Task: estimate the DFT-r2SCAN result for orthorhombic CoSe2 in Pnnm, #58.
Answer: stiffness matrix element C11 192 GPa, stiffness matrix element C12 65.9 GPa, stiffness matrix element C13 56.2 GPa, stiffness matrix element C22 173 GPa, stiffness matrix element C23 62.7 GPa and stiffness matrix element C33 163 GPa

Q: What does DFT-r2SCAN give for Li2PtP2 in P4/mbm, #127?
A: The per-atom electron population of the occupied Pt(5d) states is 8.9, the DOS-weighted average of E − EF over occupied Pt 5d states is -4.95 eV, the per-atom electron population of the occupied P(3p) states is 3.9 and the DOS-weighted average of E − EF over occupied P 3p states is -4.99 eV.

Q: What does r2SCAN+rVV10 give for Fe-57 Mossbauer data on C14H8F12FeP2 in C2/c, #15?
A: The Fe isomer shift δ (vs. α-Fe) is 0.42 mm/s, the Fe quadrupole splitting is 1.87 mm/s, the EFG tensor eigenvalue Vzz for Fe is 11.1 ×10²¹ V/m² and the EFG asymmetry parameter η at the Fe site is 0.29.

Task: estimate the DFT-r2SCAN result for AgV4S8 in C2/m, #12.
Answer: largest magnetic moment from the spin density integrated over an atomic sphere 1.29 μ_B

Task: estimate the DFT-r2SCAN result for Zr2IrGe2 in P4/mbm, #127.
Answer: density of states at the Fermi energy 0.60 per eV per atom

Task: estimate the DFT-r2SCAN result for TaPdPtCu in I-4m2.
Answer: bulk modulus 239 GPa

Q: What does r2SCAN+rVV10 shifted to the HSE06 gap give for Tl2HfSb2O6 in C2/m, #12?
A: The refractive index at 589 nm at 12° to the c axis is 2.42, the refractive index at 589 nm in a direction 30° from the a axis is 2.50 and the b-axis refractive index at 589 nm is 2.87.

Task: estimate the r2SCAN+U result for MgFeF6 in P-1, #2.
Answer: stiffness matrix element C11 57.8 GPa, stiffness matrix element C12 -9.1 GPa, stiffness matrix element C13 23.8 GPa, stiffness matrix element C22 59.0 GPa, stiffness matrix element C23 28.6 GPa and stiffness matrix element C33 94.0 GPa

Q: What does DFT-r2SCAN give for ordered ScIn0.8Al0.2 in P4/mmm, #123?
A: The Bader partial charge averaged over Sc sites is 1.25 e, the Bader partial charge averaged over In sites is -1.23 e and the Bader partial charge averaged over Al sites is -1.37 e.

Task: estimate the r2SCAN+rVV10 result for Sr2AgN in R-3m.
Answer: ΔE_hull 64 meV/atom, cohesive energy Ec 3.46 eV/atom and volumetric mass density 5.04 g/cc

Q: What does r2SCAN+rVV10 give for SrIn2USe4 in P2/m, #10?
A: The shortest U–Se bond length is 2.80 Å, the shortest Sr–Se bond length is 3.07 Å and the shortest In–Se bond length is 3.16 Å.

Q: What does r2SCAN+U give for CaMoF5 in C2/c?
A: The Bader partial charge averaged over Ca sites is 1.72 e, the Bader partial charge averaged over Mo sites is 2.20 e and the Bader partial charge averaged over F sites is -0.78 e.

Task: estimate the DFT-r2SCAN result for CdZnS2 in Pmn21.
Answer: ΔE_hull 21 meV/atom, cohesive energy Ec 2.99 eV/atom and volumetric mass density 4.50 g/cc

Task: estimate the DFT-r2SCAN result for Ga2GeO5 in Cmcm, #63.
Answer: conduction-band density-of-states effective mass 0.28 m_0, NC (300 K) 3.7e+18 cm⁻³, energy separation to the next conduction band 2.14 eV, valence-band hole effective mass 1.6 m_0, valence-band density-of-states effective mass 4.2 m_0 and valence band effective density of states Nv at 300 K 2.2e+20 cm⁻³

Task: estimate the DFT-r2SCAN result for TlAgZnF6 in P-31c, #163.
Answer: shortest Zn–F bond length 2.04 Å, shortest Tl–F bond length 2.18 Å and shortest Ag–F bond length 2.45 Å

Task: estimate the r2SCAN+U result for SrCaCuF6 in C2/c, #15.
Answer: energy separation between the spin-up and spin-down valence band maxima 0.54 eV and absolute difference between majority- and minority-spin CBM energies 2.64 eV